## pyrochlore Lu2Mn2O7
r2SCAN+U results
shear modulus: 126 GPa
Young's modulus: 317 GPa